Simulation summary

Task: estimate the rVV10+SOC result for monoclinic MnIrO4 (space group P2_1).
Answer: density of electronic states g(E) within roughly 0.4 eV on either side of the Fermi level 0.416 states/eV per atom, highest spin magnetic moment among all atomic sites 2.791 μB and maximum absolute local orbital moment 0.036 μB

Q: What does LC-ωPBE give for monoclinic Ca3WO6 (space group P2_1/c)?
A: The strong-absorption onset (α = 10 μm⁻¹) is 10.43 eV, the reflectance at 589 nm is 7.059 %, the n at 589 nm is 1.724, the imaginary refractive index (589 nm) is 0.000, the n at 193 nm is 1.840 and the imaginary refractive index (193 nm) is 0.000.